Computed values

CeOHI (#166) / B1WC / computed band gap: 1.60 eV
ordered Cd0.25Hg0.25Zn0.5Se (#111), same cell size and shape as CdHgZn2S4 / CAM-B3LYP / computed band gap: 4.17 eV